First-principles data

Crystal, Functional, Breaking C–C bond length in the transition state [Å], "ν‡ (magnitude of the imaginary frequency, fixed slab) [1/cm]", "q_ads(TS), net Bader charge [e]", ΔE_ZPE‡ for the forward reaction [eV]
cyclo[CCHCHCHCH]* → CHCHCHCHC* on Ru(10-15), rev-vdW-DF2, 2.01, 364, -0.83, -0.05